Within LAK, ordered ZnSe0.5Te0.5 [Pm] (remark: doubtful: it includes the strain energy of another functional's geometry) is found to have a configurational energy relative to the ordered Pm structure containing 56% unlike pairs of 4.341 meV/atom.